Calculated properties

1. hexagonal LaPd3Be2 in No. 191: r2SCAN meta-GGA density 8.43 g/cm³, energy above competing phases -15 meV/atom, cohesive energy 4.66 eV/atom, states at Fermi level 0.38 per eV per atom
2. LaTa2VO9 in Pna21: r2SCAN meta-GGA density 7.63 g/cm³, energy above competing phases 30 meV/atom, cohesive energy 7.01 eV/atom
3. hexagonal Tl2Se in No. 194: r²SCAN+rVV10 density 8.46 g/cm³, cohesive energy 2.88 eV/atom, states at Fermi level 0.036 per eV per atom; vs measured: Tl2Se (phase not stated): density 9.05 g/cm³ (298 K), cohesive energy 2.37 eV per atom (heats of formation)
4. trigonal NiCu4Ge in No. 164: r2SCAN meta-GGA density 9.08 g/cm³, energy above competing phases 54 meV/atom, cohesive energy 4.05 eV/atom, states at Fermi level 0.37 per eV per atom
5. monoclinic GeTa16Mo8Se47 in No. 8: r2SCAN meta-GGA density 7.55 g/cm³, energy above competing phases 23 meV/atom, cohesive energy 4.94 eV/atom
6. tetragonal Pt3Sb in No. 139: r2SCAN meta-GGA density 17.45 g/cm³, energy above competing phases 78 meV/atom, cohesive energy 5.06 eV/atom, states at Fermi level 0.13 per eV per atom
7. monoclinic Y2GaVO6 in No. 14: r2SCAN meta-GGA density 5.91 g/cm³, energy above competing phases 15 meV/atom, cohesive energy 6.43 eV/atom
8. orthorhombic CsBa4Si5 in No. 63: r²SCAN+rVV10 density 3.83 g/cm³, energy above competing phases 39 meV/atom, cohesive energy 3.82 eV/atom, states at Fermi level 0.60 per eV per atom